Relaxed structures from a DFT study of In on Al's site at the Al core of the 30° Shockley partial in AlAs (F-43m)

They can include metastable forms and reference structures, such as a clean host or a free molecule. Learned potentials proposed many of the starting structures, and made any amorphous part.

The defect in the dipole's cell (Al287As288In), relaxed in r2SCAN:
576
Lattice="21.4726 -19.6914 0.9582 20.3661 19.6914 -0.876 0 0 16.0645" pbc="T T T"
As 12.513 9.419 -0.38
Al 14.852 10.228 -0.255
Al 28.768 10.236 -0.312
As 17.218 6.139 -0.207
As 24.186 6.13 -0.176
Al 26.498 6.944 -0.231
Al 19.543 6.95 -0.174
As 19.515 9.408 -0.187
As 26.465 9.401 -0.234
Al 21.835 10.222 -0.182
As 14.879 12.692 -0.23
Al 17.212 13.51 -0.153
Al 24.149 13.497 -0.175
Al 24.257 3.673 -0.12
As 21.836 12.681 -0.145
As 17.278 15.971 -0.063
As 24.174 15.957 -0.098
Al 15.238 0.417 0.036
Al 22.066 0.398 0.025
Al 19.611 16.805 -0.04
As 12.993 -0.46 0.125
Al 26.896 -2.863 0.217
As 31.549 -3.65 0.337
Al 13.015 -2.923 0.28
Al 10.743 -6.308 0.466
Al 31.645 -6.114 0.461
As 10.779 -3.896 0.471
As 8.401 -7.013 0.595
Al 6.104 -2.9 0.713
In 34.025 -2.816 0.823
As 6.152 -0.427 0.852
Al 3.912 0.444 0.959
As 41.282 -0.422 1.068
Al 38.982 0.412 1.134
As 34.223 -0.234 1.246
As 4.237 2.887 1.208
Al 6.597 3.688 1.273
As 6.654 6.148 1.372
Al 34.547 3.756 1.482
As 34.586 6.206 1.516
As 32.229 3.054 1.646
Al 9 6.936 1.552
Al 11.347 10.268 1.605
As 11.44 2.82 1.663
As 13.707 6.139 1.706
Al 29.953 7.01 1.66
As 29.937 9.456 1.678
As 9.598 -0.613 1.757
Al 13.764 3.681 1.782
Al 27.724 3.681 1.828
As 20.708 6.131 1.841
As 27.663 6.142 1.771
Al 23.026 6.946 1.832
Al 16.041 6.952 1.787
As 16.024 9.411 1.765
As 22.993 9.403 1.822
Al 18.352 10.227 1.819
Al 25.308 10.217 1.783
As 25.3 12.674 1.815
As 30.085 -0.426 1.916
As 18.458 2.86 1.889
As 25.42 2.857 1.892
Al 20.777 3.675 1.901
As 18.367 12.688 1.856
Al 20.69 13.509 1.874
Al 23.063 16.803 1.937
As 23.253 -0.423 2.035
Al 25.56 0.4 2.001
As 20.745 15.969 1.961
As 16.304 -0.415 2.099
Al 11.787 0.406 2.053
Al 18.608 0.408 2.051
As 18.76 -16.814 2.211
Al 21.075 -15.986 2.172
As 21.143 -13.526 2.248
Al 21.137 -6.149 2.249
As 21.075 -3.693 2.178
Al 16.436 -2.872 2.209
Al 23.391 -2.877 2.18
Al 16.528 -12.685 2.311
Al 23.466 -12.708 2.256
As 16.531 -10.231 2.334
As 23.489 -10.248 2.282
Al 18.844 -9.42 2.286
Al 25.815 -9.433 2.324
As 18.82 -6.963 2.268
As 25.806 -6.973 2.294
As 14.138 -3.705 2.308
As 28.071 -3.691 2.273
Al 30.388 -2.833 2.308
Al 32.196 0.708 2.319
Al 14.18 -6.165 2.351
Al 28.133 -6.15 2.363
Al 9.565 -3.014 2.397
As 30.496 -10.278 2.465
Al 11.893 -9.45 2.467
As 11.879 -7.001 2.498
As 32.84 -6.942 2.506
Al 7.24 -6.206 2.614
Al 35.194 -6.18 2.741
As 7.256 -3.754 2.67
Al 7.502 0.416 2.738
As 35.309 -3.738 2.924
Al 37.629 -2.886 2.934
As 2.845 -0.423 2.977
Al 0.554 0.42 3.036
As 37.826 -0.427 3.123
Al 35.534 0.406 3.24
As 7.819 2.826 3.266
As 35.672 2.882 3.459
Al 33.432 7.001 3.545
Al 10.188 3.593 3.605
As 10.182 6.076 3.589
As 12.514 9.416 3.637
Al 31.138 3.84 3.689
As 31.099 6.271 3.67
Al 12.511 6.941 3.692
Al 28.778 10.246 3.701
As 14.943 2.857 3.829
As 28.887 2.861 3.827
As 17.213 6.13 3.81
As 24.192 6.134 3.837
Al 19.54 6.947 3.843
Al 26.503 6.956 3.782
As 19.517 9.406 3.828
As 26.472 9.414 3.781
Al 14.854 10.22 3.768
Al 21.839 10.225 3.834
As 14.879 12.68 3.8
Al 24.166 13.508 3.84
As 21.948 2.856 3.917
Al 17.277 3.673 3.879
Al 24.256 3.676 3.892
As 21.849 12.686 3.869
Al 17.209 13.506 3.87
As 24.222 15.974 3.915
As 26.687 -0.421 4.043
Al 22.093 0.402 4.032
Al 28.993 0.382 3.961
As 17.285 15.966 3.98
Al 19.607 16.803 3.989
As 19.794 -0.421 4.051
Al 15.083 0.409 4.075
As 22.224 -16.81 4.174
Al 17.608 -15.984 4.237
Al 24.553 -15.982 4.182
As 17.605 -3.696 4.212
As 24.563 -3.698 4.213
Al 19.911 -2.875 4.178
Al 26.882 -2.869 4.249
As 12.746 -0.427 4.19
As 17.672 -13.521 4.304
As 24.628 -13.522 4.267
Al 19.985 -12.703 4.265
Al 26.961 -12.707 4.329
As 20.001 -10.242 4.292
As 26.996 -10.242 4.344
Al 22.321 -9.427 4.287
As 15.353 -6.973 4.343
As 22.303 -6.968 4.266
Al 17.661 -6.152 4.278
Al 24.627 -6.155 4.289
Al 12.957 -2.882 4.301
As 13.068 -10.248 4.444
Al 15.374 -9.426 4.354
Al 29.332 -9.422 4.448
As 29.345 -6.945 4.393
As 31.71 -3.585 4.368
Al 10.688 -6.147 4.49
Al 31.676 -6.074 4.481
As 10.645 -3.656 4.502
As 8.394 -6.992 4.609
Al 6.177 -2.898 4.723
As 6.439 -0.432 4.818
Al 34.088 -2.847 4.858
Al 4.098 0.414 4.945
Al 32.276 0.68 4.903
As 41.221 -0.423 5.1
Al 38.925 0.415 5.172
As 4.268 2.871 5.215
As 34.418 -0.433 5.265
Al 6.615 3.679 5.271
As 6.664 6.143 5.376
Al 34.569 3.767 5.49
As 34.592 6.213 5.537
Al 9.005 6.938 5.561
Al 11.348 10.27 5.62
As 11.396 2.79 5.704
As 32.28 3.011 5.664
As 13.695 6.119 5.726
Al 29.946 7.023 5.694
As 29.934 9.466 5.7
Al 13.74 3.655 5.808
Al 27.713 3.686 5.818
As 27.657 6.147 5.785
Al 16.034 6.937 5.805
Al 23.028 6.944 5.846
As 16.025 9.397 5.782
As 22.993 9.401 5.838
Al 18.353 10.22 5.835
Al 25.307 10.212 5.8
As 25.296 12.668 5.836
As 18.464 2.858 5.902
As 25.411 2.859 5.906
Al 20.781 3.674 5.915
As 20.71 6.13 5.856
As 18.373 12.68 5.87
Al 20.695 13.506 5.886
Al 23.075 16.808 5.941
As 30.273 -0.362 5.961
Al 18.622 0.406 6.034
Al 25.527 0.402 6.032
As 20.76 15.967 5.972
As 16.324 -0.422 6.052
As 23.229 -0.425 6.064
As 18.749 -16.814 6.231
Al 21.066 -15.984 6.191
As 21.07 -3.694 6.202
Al 16.436 -2.877 6.208
Al 23.385 -2.878 6.202
As 21.14 -13.523 6.265
Al 16.533 -12.683 6.328
Al 23.462 -12.699 6.273
As 23.492 -10.239 6.298
Al 18.845 -9.419 6.306
Al 25.821 -9.423 6.342
As 18.819 -6.963 6.29
As 25.819 -6.96 6.309
Al 21.135 -6.15 6.269
As 14.139 -3.713 6.285
As 28.121 -3.667 6.277
Al 30.452 -2.794 6.307
Al 11.656 0.391 6.272
As 16.532 -10.229 6.356
As 11.881 -7.006 6.445
Al 14.184 -6.17 6.351
Al 28.15 -6.131 6.377
As 30.498 -10.276 6.478
Al 11.892 -9.453 6.451
As 32.839 -6.943 6.524
Al 7.236 -6.217 6.642
Al 9.538 -3.01 6.634
As 7.234 -3.771 6.723
Al 35.183 -6.159 6.753
As 35.234 -3.697 6.872
Al 37.586 -2.877 6.944
As 2.876 -0.415 6.922
Al 0.577 0.42 7.006
Al 7.369 0.442 6.96
As 37.769 -0.418 7.177
As 9.541 -0.604 7.257
Al 35.466 0.436 7.31
As 7.781 2.862 7.303
As 35.665 2.895 7.48
Al 10.166 3.612 7.635
As 10.174 6.09 7.607
Al 33.424 7.009 7.561
Al 31.12 3.765 7.675
As 31.109 6.216 7.674
Al 12.509 6.944 7.707
As 12.515 9.419 7.651
Al 28.767 10.238 7.722
As 14.966 2.858 7.842
As 28.853 2.885 7.832
As 17.221 6.134 7.825
Al 26.497 6.945 7.802
As 19.518 9.404 7.845
As 26.464 9.402 7.799
Al 14.854 10.225 7.775
As 14.882 12.688 7.8
Al 29.025 0.435 7.914
As 21.944 2.854 7.937
Al 17.288 3.681 7.891
Al 24.256 3.674 7.912
As 24.185 6.13 7.856
Al 19.545 6.948 7.858
Al 21.838 10.22 7.851
As 21.84 12.679 7.887
Al 17.215 13.508 7.879
Al 24.153 13.497 7.857
As 24.18 15.956 7.934
As 26.724 -0.412 8.03
As 17.284 15.968 7.97
Al 19.616 16.805 7.993
As 19.756 -0.417 8.076
Al 15.238 0.416 8.069
Al 22.065 0.399 8.057
As 22.232 -16.811 8.181
Al 24.562 -15.983 8.186
As 17.585 -3.69 8.231
As 24.581 -3.691 8.222
Al 19.895 -2.872 8.195
Al 26.906 -2.862 8.249
As 12.993 -0.46 8.157
Al 17.608 -15.987 8.259
As 17.671 -13.524 8.322
As 24.631 -13.524 8.273
Al 19.985 -12.704 8.283
Al 26.966 -12.716 8.338
As 20.005 -10.243 8.308
Al 22.324 -9.425 8.304
As 22.31 -6.966 8.281
Al 17.648 -6.149 8.296
Al 24.634 -6.15 8.302
Al 13.015 -2.923 8.313
As 26.997 -10.249 8.358
Al 15.362 -9.423 8.372
As 15.336 -6.965 8.363
As 29.342 -6.95 8.41
As 31.692 -3.596 8.392
As 13.047 -10.227 8.462
Al 29.331 -9.427 8.463
Al 10.743 -6.307 8.499
Al 31.672 -6.081 8.499
As 10.778 -3.896 8.504
As 8.4 -7.012 8.628
Al 6.109 -2.899 8.745
Al 34.048 -2.819 8.857
As 6.154 -0.426 8.884
Al 3.915 0.445 8.992
As 41.282 -0.423 9.1
Al 38.98 0.41 9.166
As 4.239 2.888 9.24
As 34.212 -0.376 9.265
Al 6.598 3.689 9.305
As 6.655 6.149 9.404
Al 34.545 3.749 9.514
As 34.584 6.2 9.548
Al 9 6.937 9.584
Al 11.348 10.266 9.637
As 11.44 2.82 9.695
As 32.237 3.022 9.673
As 13.708 6.138 9.737
Al 29.952 7.009 9.694
As 29.936 9.456 9.712
As 9.599 -0.614 9.789
Al 13.764 3.679 9.814
As 27.661 6.143 9.804
Al 16.042 6.947 9.818
As 16.028 9.403 9.791
Al 25.308 10.216 9.816
As 25.301 12.673 9.849
As 30.078 -0.429 9.949
As 18.458 2.859 9.922
As 25.418 2.858 9.924
Al 20.776 3.674 9.934
Al 27.722 3.682 9.86
As 20.708 6.131 9.874
Al 23.026 6.945 9.865
As 22.994 9.403 9.856
Al 18.355 10.224 9.85
As 18.371 12.684 9.886
Al 20.693 13.506 9.904
Al 25.557 0.401 10.032
As 20.753 15.967 9.988
Al 23.069 16.803 9.968
As 16.303 -0.415 10.132
As 23.251 -0.423 10.066
Al 11.787 0.406 10.086
Al 18.607 0.407 10.084
As 18.761 -16.818 10.244
Al 21.075 -15.987 10.204
As 21.073 -3.694 10.208
Al 16.436 -2.872 10.241
Al 23.389 -2.877 10.208
As 21.143 -13.527 10.281
Al 16.526 -12.69 10.343
Al 23.466 -12.708 10.288
As 23.49 -10.247 10.314
Al 18.843 -9.422 10.318
As 18.819 -6.965 10.3
As 25.81 -6.971 10.325
Al 21.136 -6.15 10.28
As 14.137 -3.706 10.341
As 28.093 -3.69 10.297
Al 30.418 -2.832 10.327
Al 32.212 0.668 10.337
As 16.529 -10.234 10.366
Al 25.818 -9.431 10.355
Al 14.179 -6.165 10.384
Al 28.138 -6.147 10.393
Al 9.566 -3.014 10.431
As 30.496 -10.276 10.497
Al 11.891 -9.449 10.5
As 11.878 -7 10.531
As 32.841 -6.947 10.539
Al 7.24 -6.205 10.647
As 7.257 -3.754 10.703
Al 35.187 -6.163 10.754
As 35.247 -3.702 10.83
Al 7.503 0.416 10.77
Al 37.601 -2.886 10.941
As 2.846 -0.423 11.008
Al 0.554 0.419 11.067
As 37.818 -0.431 11.152
Al 35.514 0.371 11.258
As 7.82 2.826 11.298
As 35.664 2.855 11.482
Al 10.189 3.593 11.637
As 10.182 6.075 11.621
Al 33.429 6.999 11.574
Al 31.143 3.822 11.714
As 31.101 6.257 11.698
Al 12.511 6.939 11.723
As 12.514 9.413 11.668
Al 28.778 10.247 11.734
As 17.213 6.131 11.843
Al 26.502 6.956 11.815
As 26.471 9.414 11.814
Al 14.854 10.218 11.785
As 14.881 12.676 11.804
As 14.943 2.857 11.862
As 28.886 2.859 11.857
Al 17.277 3.673 11.912
Al 24.256 3.676 11.925
As 24.191 6.134 11.871
Al 19.539 6.947 11.876
As 19.517 9.406 11.861
Al 21.838 10.224 11.867
As 21.849 12.686 11.903
Al 17.209 13.506 11.895
Al 24.165 13.508 11.873
As 24.222 15.973 11.948
Al 28.986 0.382 11.992
As 21.947 2.856 11.95
As 17.282 15.967 11.982
Al 19.606 16.802 12.006
As 19.793 -0.421 12.084
As 26.682 -0.423 12.073
Al 15.083 0.409 12.107
Al 22.092 0.401 12.064
As 22.225 -16.811 12.205
Al 24.554 -15.982 12.214
As 17.604 -3.697 12.245
As 24.56 -3.7 12.237
Al 19.911 -2.876 12.209
As 12.746 -0.427 12.222
Al 17.6 -15.996 12.266
As 17.667 -13.53 12.335
As 24.627 -13.523 12.298
Al 19.981 -12.707 12.296
As 19.998 -10.246 12.324
Al 22.319 -9.429 12.318
As 22.301 -6.97 12.297
Al 17.66 -6.153 12.31
Al 24.625 -6.157 12.318
Al 12.957 -2.882 12.334
Al 26.878 -2.872 12.264
Al 26.96 -12.708 12.361
As 26.995 -10.243 12.376
Al 15.373 -9.428 12.386
As 15.352 -6.974 12.375
As 29.344 -6.948 12.425
As 31.703 -3.589 12.401
As 13.067 -10.25 12.475
Al 29.331 -9.425 12.481
Al 10.688 -6.147 12.523
Al 31.675 -6.079 12.512
As 10.645 -3.656 12.535
As 8.394 -6.991 12.643
Al 6.177 -2.898 12.757
Al 34.088 -2.851 12.829
As 6.439 -0.432 12.85
Al 32.281 0.665 12.926
Al 4.097 0.413 12.977
As 41.218 -0.424 13.128
Al 38.921 0.412 13.201
As 4.268 2.87 13.247
As 34.419 -0.447 13.304
Al 6.614 3.677 13.304
As 6.663 6.14 13.408
Al 34.566 3.763 13.508
As 34.591 6.21 13.564
Al 9.004 6.934 13.593
As 11.396 2.79 13.737
As 32.28 2.997 13.694
Al 29.947 7.019 13.721
As 29.934 9.463 13.73
Al 11.346 10.264 13.65
Al 13.74 3.655 13.84
Al 27.713 3.684 13.85
As 13.695 6.12 13.759
As 27.658 6.146 13.816
Al 16.032 6.943 13.836
As 16.02 9.404 13.81
Al 25.306 10.212 13.833
As 18.463 2.859 13.935
As 25.411 2.857 13.938
Al 20.781 3.674 13.949
As 20.71 6.131 13.889
Al 23.027 6.944 13.879
As 22.992 9.401 13.871
Al 18.349 10.223 13.866
As 18.368 12.684 13.901
As 25.295 12.668 13.87
Al 20.692 13.508 13.917
As 30.267 -0.365 13.987
As 20.751 15.969 13.998
Al 23.068 16.808 13.971
As 16.324 -0.422 14.085
As 23.228 -0.426 14.095
Al 18.622 0.407 14.067
Al 25.526 0.4 14.064
Al 21.065 -15.986 14.221
As 21.071 -3.695 14.233
Al 16.437 -2.877 14.24
Al 23.386 -2.879 14.23
As 18.748 -16.816 14.26
As 21.138 -13.525 14.297
Al 23.46 -12.702 14.304
As 23.488 -10.242 14.329
Al 18.844 -9.42 14.337
As 18.818 -6.963 14.322
As 25.811 -6.966 14.34
Al 21.135 -6.151 14.3
As 14.14 -3.713 14.318
As 28.089 -3.676 14.298
Al 30.406 -2.801 14.314
Al 11.656 0.391 14.304
Al 16.532 -12.685 14.358
As 16.531 -10.23 14.387
Al 25.817 -9.428 14.373
Al 14.184 -6.171 14.383
Al 28.141 -6.14 14.406
As 30.496 -10.281 14.51
Al 11.892 -9.454 14.482
As 11.881 -7.007 14.477
As 32.837 -6.95 14.554
Al 7.235 -6.217 14.675
Al 9.537 -3.011 14.668
Al 35.192 -6.19 14.764
As 7.233 -3.771 14.757
As 35.291 -3.747 14.777
Al 37.605 -2.881 14.953
As 2.874 -0.416 14.953
Al 0.574 0.419 15.036
Al 7.368 0.441 14.993
As 37.77 -0.42 15.21
As 9.54 -0.604 15.289
Al 35.48 0.465 15.329
As 7.781 2.861 15.336
As 35.672 2.918 15.502
As 10.174 6.089 15.64
Al 33.425 7.008 15.59
Al 10.166 3.612 15.667
Al 31.118 3.767 15.701
As 31.109 6.218 15.702
Al 12.508 6.945 15.74
Al 29.025 0.432 15.945
As 14.966 2.859 15.874
As 28.853 2.883 15.863
Al 17.287 3.685 15.924
As 21.945 2.854 15.969
As 19.757 -0.418 16.108
As 26.724 -0.413 16.062
As 22.229 -16.813 16.213
Al 24.559 -15.987 16.218
Al 19.898 -2.873 16.227
Al 17.615 -15.977 16.288
As 24.627 -13.528 16.305
Al 19.987 -12.7 16.315
As 20.005 -10.241 16.341
Al 22.324 -9.425 16.336
As 22.308 -6.967 16.313
Al 24.631 -6.151 16.335
Al 17.649 -6.148 16.328
As 17.587 -3.69 16.263
As 24.575 -3.693 16.255
As 17.674 -13.516 16.354
Al 26.961 -12.724 16.371
As 26.987 -10.259 16.39
Al 15.363 -9.423 16.403
As 15.336 -6.965 16.395
As 29.319 -6.974 16.441
As 13.048 -10.228 16.493
Al 29.32 -9.443 16.495
